DFT results

1. Ca3AlN3 (space group P4/mmm), uniaxial strain ε = +1% along [001]: PET-OMAD-S (machine-learned potential) (remark: without LO-TO splitting) highest optical phonon frequency at Γ 976 cm⁻¹
2. MoCoAl5 (space group P4/mmm): PET-OMat-S (machine-learned potential) (remark: without LO-TO splitting) highest optical phonon frequency at Γ 376 cm⁻¹
3. CsTlO2 (space group R-3m), under biaxial strain of -1.5% in the (0001) plane: r²SCAN (remark: without LO-TO splitting) highest optical phonon frequency at Γ 424 cm⁻¹
4. SnSiC (space group P-3m1), uniaxial strain ε = +3% along [1-100]: HSE06 (remark: without LO-TO splitting) highest optical phonon frequency at Γ 884 cm⁻¹